r2SCAN meta-GGA gives an indium-for-tellurium substitution in alpha-TeO2 a Bader charge of the In atom in charge state -1 of 2.01 e and a Bader charge of the In atom in charge state -3 of 2.03 e.
ωB97M-V//ωB97X-D3(BJ) predicts that the O-loss channel forming AsO(OH)⁻ in DEA to gaseous AsO2(OH) (remark: not checked against measurements) has a reaction threshold energy from thermochemistry at 0 K of 1.81 eV.
DFT-LDA gives Lu-doped layered hexagonal AlN (33.3% of cation sites, layers held flat) (lattice-matched in plane to wurtzite (0001), biaxially strained by -2%, one SQS supercell (Al32Lu16N48)) (remark: not checked against measurements) a film energy relative to the wurtzite-type film of 431.2 meV per formula unit.
transition-state theory on HSE06-D3(BJ)//r2SCAN+rVV10 predicts that dichlorobis(cyclopentadienyl)hafnium adsorbed on Mo native oxide, modeled as a-MoO3 with 4.1 OH/nm² (1.46 nm² slab cell, gas phase at 10 Pa) (remark: not checked against measurements; one patch of a glass that a learned potential made) has a log10 of the fractional coverage of physisorbed or chemisorbed intact molecules in equilibrium with the gas at 250 °C, not counting reactions of -8.1.
r2SCAN+rVV10 gives a vacuum-separated Hf0.5Zr0.5O2 (111) slab containing 5 cation layers and constructed from the monoclinic structure (space group P21/c) (alternating Hf/Zr layers, coverage of 3 H2O per 49 Å² surface cell on each side) (remark: not checked against measurements; sensitive to the arrangement of H) a size of the vacuum-level shift from one face to the other of 0.04 eV and a ΔIP vs. bare film (bulk VBM reference, mean of both surfaces) of -0.57 eV.
r2SCAN meta-GGA predicts that the germanium–vacancy complex (Ge_Si–V_N) in β-Si3N4 (q = -3, 3-fold coordinated N site, host N–Si bond lengths 1.73–1.74 Å) (remark: such values missed their lab check; the frozen core may make Si's shifts 10 to 20% too large) has a ΔEB(Si 2p) relative to the perfect crystal (initial state, mean of 2 atoms 2.3 Å from the defect centre) of -2.49 eV, a defect-induced change in the 2p binding energy of one silicon atom 3.0 Å from the center of the defect (initial-state model, relative to the perfect crystal) of -1.94 eV, a defect-induced change in the 2p binding energy of one silicon atom 3.1 Å from the center of the defect (initial-state model, relative to the perfect crystal) of -1.95 eV, a defect-induced change in the 2p binding energy of one silicon atom 3.2 Å from the center of the defect (initial-state model, relative to the perfect crystal) of -2.18 eV and a defect-induced change in the 2p binding energy of one silicon atom 3.8 Å from the center of the defect (initial-state model, relative to the perfect crystal) of -2.08 eV.
r2SCAN meta-GGA gives substitutional N at the O site in amorphous InGaZnO4 (O site, pre-defect nearest-neighbor distances 1.88 Å (Ga), 1.96 Å (Ga), 2.08 Å (Zn), 2.28 Å (In)) (remark: a learned potential made the glass; not checked against measurements, and a related check on crystals missed; a single hole may be bound too weakly; one site in one model) a transition level ε(0/+) measured down from the CBM of 0.43 eV, a transition level ε(−/0) measured down from the CBM of 0.71 eV, a transition level ε(0/+) measured from the VBM of 1.06 eV and a transition level ε(−/0) measured from the VBM of 0.78 eV.
DFT-LDA predicts that HfO2:Pb (Pca2₁, 3.12% cation-site substitution, 1.56% of O sites vacant for charge balance) (stress-free, single Hf31PbO63 special quasirandom structure, collective polarization reversal through the nonpolar tetragonal intermediate) (remark: not checked against measurements; the tetragonal structure is no minimum here, so the path may pass by others) has a polarization switching barrier of 77.5 meV per formula unit, an energy of the switched state referenced to the as-built state, dopants staying on the same sites of 40.8 meV per formula unit and a spontaneous polarization Ps (half the switched charge along c) of 52.0 μC/cm2.